| compound | space group | case | theory | result | experiment |
|---|---|---|---|---|---|
| C1 Ge2 Si1 | R3m, rhombohedral | pressure: 9 GPa | LAK | calculated band gap E_g 0.00 eV | - |
| C4 Hf3 Nb3 | P3m1, trigonal | pressure: 16 GPa | MACE-MPA-0 (machine-learned potential) | atomic volume 13.3 Å³ per atom | - |
| inverse Heusler Mn2CoSi | - | - | DFT (PBEsol) | density of states within about 0.2 eV of the Fermi energy 0.765 states/eV per atom; average Fermi velocity 1.345 10⁵ m/s; DOS spin polarization near E_F 98.60 %; largest single-site spin moment (m_max) 2.501 Bohr magnetons | - |
| fcc Au | - | - | DFT (PBE) | C44 36.94 GPa; ν_VRH 0.422; longitudinal sound velocity v_l (polycrystalline) 2.982 km/s; polycrystalline shear wave velocity 1.094 km/s; Debye temperature from elastic constants 140.3 K | C44 = 42 GPa (fcc, 298 K), Poisson's ratio = 0.43, longitudinal speed of sound = 3240 m/s, or 3.24 km/s (293 K, hard drawn), transverse speed of sound = 1200 m/s, or 1.2 km/s (293 K, hard drawn), Debye temperature = 165 K (fcc, 0 K, calorimetric) |